InSb<sub>3</sub>Te<sub>6</sub> in Cm, monoclinic / PBE+D3(BJ) / lattice constant a 19.91 Å / b 4.270 Å / c lattice constant 7.330 Å / D<sub>calc</sub> 6.700 g cm⁻³ / average nearest-neighbor distance 2.991 Å / cell angle beta (conventional cell) 97.67 °
Sb2S3, sheet / HSE03 / conduction band minimum below the vacuum level 4.6 eV